Computed values

## Mg5SSe4 (I4/mmm)
LDA results
calculated bandgap: 1.79 eV